Simulation summary

Sr2VN3 (space group C2/c), C on N's site, site 4e at 0 0.55 0.25 / r2SCAN with HSE06 band edges (remark: further charges may be stable) / zero-phonon line (ZPL) for electron capture at q = 0 1.71 eV / reorganization energy for electron capture by the q = 0 defect 0.40 eV / mean phonon energy E_ph for capture of an electron by the 0 charge state 73 meV / lower bound on the Huang–Rhys factor S for electron capture in charge state 0 5.5 / classical barrier height E_b for radiationless electron capture at defect charge 0 1.06 eV / emission maximum assuming radiative electron capture by a center of charge 0 1.31 eV
alpha-MoB, dilute substitutional O on the B site / r2SCAN / solution energy at the solubility limit 3.26 eV / volume difference relative to the pure host 2.8 Å³ per solute atom
hexagonal ZrOsP (space group P-62m, No. 189), neutral P monovacancy, site 1a at 0 0 0, P-rich / r2SCAN / unrelaxed formation energy E_f 2.37 eV / total magnetic moment change ΔM 0.0 Bohr magnetons
monoclinic Ga2O3, substitutional Br on the O site, site 4i at 0.16 0 0.61 / HSE06 (remark: further charges may be stable) / ε(0/+1) − E_v 4.18 eV / E_c − ε(0/+1) 0.03 eV
orthorhombic CoSbS3 (space group Pnma, No. 62), substitutional Cl on the S site, site 4c at 0.18 0.25 0.49 / r2SCAN with HSE06 band edges / ε(0/+1) − E_v 1.04 eV / E_c − ε(0/+1) 0.01 eV
orthorhombic La2Zn2O5 (space group Pnma, No. 62), H in an interstitial position / HSE06 / ε(−1/+1) − E_v 1.97 eV / E_c − ε(−1/+1) 1.43 eV
tetragonal LaPd2SbP (space group P4/nmm, No. 129), (001) surface plane, top layer a half-occupied layer of La, then Pd / r2SCAN / workfunction 1.92 eV
bixbyite In2O3 (space group Ia-3), F on O's site, in the growth that favours it most / r2SCAN with HSE06 band edges (remark: Its formation energy is below zero at every Fermi level, so either the crystal takes up this defect in bulk, or a competing phase that would limit it isn't listed) / formation energy at the VBM for charge state +1 -2.84 eV / formation energy at the VBM for charge state 0 -0.27 eV
orthorhombic Ba2In5P5 (space group Pnma, No. 62), (001) surface plane, top layer P, then In, from the bulk band edges / r2SCAN+rVV10 / ionization potential 4.62 eV
K2Mn3S4 (space group P2/c), (001) surface, ending in half a plane of KMn over S, from the bulk band edges / r2SCAN / ionization potential 3.76 eV
1T-SnSe2 (space group P-3m1), Pr on Sn's site, in the growth that favours it most / r2SCAN+rVV10 with HSE06 band edges / midgap formation energy 1.93 eV
hexagonal AgCoO2 (space group P6_3/mmc, No. 194), Ag monovacancy, site 2a at 0 0 0, in the growth that favours it most / r2SCAN with HSE06 band edges (remark: further charges may be stable) / formation energy at the VBM for charge state -1 2.28 eV
monoclinic Pb2UTeO8 (space group P2_1/c, No. 14), (010) surface plane, top layer O, then Pb, from the bulk band edges / HSE06 / ionization potential 6.73 eV
wurtzite-stannite Cu2HgGeS4, (110) surface plane, top layer HgS, then CuS / r2SCAN / isotropic part of the surface stress tensor (positive for tension) -0.4 N/m
monoclinic Cu3Ga3Te4Se2 (space group C2, No. 5), neutral Cu monovacancy, site 4c at 0.04 0 0.29, Cu-rich / r2SCAN+rVV10 / defect formation enthalpy ΔH_f 0.08 eV
Sc2AsS (space group R-3m), (10-14) surface, ending in Sc2AsS over Sc2AsS / r2SCAN / isotropic part of the surface stress tensor (positive for tension) 1.9 N/m
triclinic C12H24MgO2 (space group P-1, No. 2), (001) surface plane, top layer H2C, then 3 H, from the bulk band edges / HSE06 / E_vac − E_CBM -0.28 eV
zinc-blende ZnSe, substitutional Zr on the Zn site / DD-RSH-CAM (remark: further charges may be stable) / ε(+1/+2) − E_v 1.68 eV / E_c − ε(+1/+2) 1.38 eV / ε(0/+1) − E_v 2.61 eV / E_c − ε(0/+1) 0.44 eV
In4AsP3 (space group Amm2), (100) surface, ending in In2P2 over In2AsP and, on the other side, ending in In2AsP over In2P2 / r2SCAN+rVV10 / average surface formation energy 0.80 J/m2 / directionally averaged mean tensile surface stress f 0.5 N/m
orthorhombic YPtSi (space group Pnma, No. 62), (001) surface plane, top layer PtSi, then Y / r2SCAN / workfunction 4.42 eV
tetragonal Nd2Ti2O5S2 (space group I4/mmm, No. 139), O-on-S antisite, in the growth that favours it most / r2SCAN with HSE06 band edges / midgap formation energy 0.66 eV
hexagonal YGaO3 (space group P6_3cm, No. 185), neutral Ga monovacancy, Ga-rich / r2SCAN / defect formation enthalpy ΔH_f 8.57 eV
β-PbO (space group Pbcm, No. 57), hole self-trapping / r2SCAN+rVV10 / self-trapping energy E_ST 0.27 eV / energy level above the valence band maximum 0.95 eV / lattice deformation energy 0.68 eV / activation energy for hopping 0.06 eV
triclinic CaMgP2O7 (space group P-1, No. 2), substitutional vanadium on the Mg site, in the growth that favours it most / r2SCAN with HSE06 band edges (remark: further charges may be stable) / midgap formation energy 0.35 eV